Calculated properties

As measured, V2O5 (Pmmn) has an electron affinity of 6.46 eV. According to r2SCAN+rVV10, the vanadia(001) surface (Pnma) (terminated by a half-occupied layer of O over O, O, V, 2 O, V, V, 2 O, V, O, O, 2 O and O, from the bulk band edges) has an electron affinity (EA) of 6.75 eV.

At the r2SCAN level, a complex of a sulfur atom occupying an oxygen lattice site and a silicon atom occupying a gallium lattice site in beta-gallia (C2/m) shows a (1+/3+) charge transition level above the VBM of 0.27 eV.

According to r2SCAN with HSE06 band edges, a nitrogen atom occupying an oxygen lattice site in 1:2 ordered perovskite barium magnesium niobium oxide (Wyckoff 3e, x = 0.5, y = 0, z = 0) has an emission FWHM at room temperature for electron capture in charge state 0 of 0.63 eV.

According to r2SCAN+rVV10 with HSE06 band edges, a sulfur vacancy in Cs3Tb2DyS6 (C2/m) (on the 4i (0.23, 0, 0.68) site) (remark: further charges may be stable; 4f levels left out) has a (1+/2+) charge transition level above the VBM of 1.89 eV, a (1+/2+) charge transition level below the CBM of 1.10 eV, a (0/1+) charge transition level above the VBM of 2.93 eV and a (0/1+) charge transition level below the CBM of 0.06 eV.

At the r2SCAN level, the Sc2Mo3Si4(100) surface (Pnma) (terminated by a half-occupied layer of Sc over Si, Mo3Si2, Si, Si, Mo3Si2, Si, 4 Sc and Si) shows a specific surface energy of 2.29 J/m².

According to r2SCAN with HSE06 band edges, a phosphorus atom occupying a silicon lattice site in low cordierite Mg2Al4Si5O18 (at (0, 0, 0.25), Wyckoff 4a) has a (1-/1+) charge transition level above the VBM of 5.48 eV and a (1-/1+) charge transition level below the CBM of 1.24 eV.

At the r2SCAN+rVV10 level, the (10-11) surface of RbTbS2 (R-3m) (ending in half a plane of Rb over S) shows an outward displacement of the outermost Rb atoms relative to the slab centre of 0.23 Å.

At the r2SCAN with HSE06 band edges level, Si on Al's site in ZnInAlO4 (Cmcm) (in the growth that favours it most) shows a formation energy (EF = Eg/2) of -1.24 eV.

According to r2SCAN, HoPd2Ge2 (I4/mmm) has a ΔEf of -0.82 eV per atom.

At the r2SCAN level, the alpha-praseodymium metaborate(10-1) surface (terminated by 2 O over B) shows a specific surface energy of 0.54 J/m².

At the r2SCAN level, the random-alloy phase of AgGaSe0.5S1.5 (I-42d) shows a ΔEf of -0.61 eV per atom.

At the HSE06 level, interstitial As in MgCuAs (P4/nmm) (remark: further charges may be stable) shows a (1-/0) charge transition level above the VBM of 0.00 eV and a (1-/0) charge transition level below the CBM of 0.23 eV.

According to r2SCAN+rVV10, TiSbSe4 (C2/m) has a shortest Ti–Se distance of 2.57 Å and a shortest Sb–Se distance of 2.72 Å.

At the r2SCAN level, a complex of a phosphorus atom occupying a silicon lattice site and a hafnium vacancy in hafnon (hafnium orthosilicate) (remark: P_Si–v_Hf can rearrange into a lower defect) shows a metastable (1-/0) charge transition level above the VBM of 0.56 eV, a metastable (2-/1-) charge transition level above the VBM of 0.86 eV and a metastable (3-/2-) charge transition level above the VBM of 1.09 eV.

At the r2SCAN level, the random-alloy phase of Cu2Zn0.5Mn0.5SiS4 (Pmn2_1) shows a volume of 18.1 Å³/atom.

At the HSE06 level, the (010) surface of MoO(PO4) (Cc) (ending in 2 O (out of MoO2) over Mo (out of MoO2) and O, from the bulk band edges) shows an electron affinity (EA) of 5.31 eV.